First-principles data

According to r²SCAN, MgAl2GeN4 [I-42m] has a depth of the self-trapped hole's level of 0.94 eV and a hole self-trapping energy of 0.301 eV.

At the r²SCAN level, cubic BaZrO3 [Pm-3m] shows a depth of the self-trapped hole's level of 1.35 eV and a hole self-trapping energy of 0.35 eV.

At the r²SCAN level, Rb2Ti4O9 [C2/m] shows a depth of the self-trapped hole's level of 2.14 eV and a hole self-trapping energy of 0.85 eV.

At the r²SCAN+rVV10 level, Na2MgCl4 [Pbam] shows a depth of the self-trapped hole's level of 2.78 eV and a hole self-trapping energy of 0.90 eV.